DFT results

[LDA] Se₅V (Cmcm, orthorhombic) (remark: doubtful: the k-mesh, or the interpolation on it, may be too coarse): density of states within about 0.4 eV of the Fermi level = 0.360 states/eV per atom
[TASK] AlCr (Imma, orthorhombic), (110) slab, 6.1 Å film (remark: doubtful): work function = 4.19 eV
[HSE06] GeIn₂P₄Sn (Fmm2, orthorhombic): density of states within about 0.4 eV of the Fermi level = 0.085 states/eV per atom
[HISS] MgPd4Sn2 (R-3m), (0001) surface, 14.5 Å film (remark: doubtful: it includes the strain energy of another functional's geometry): surface energy = 0.64 J/m2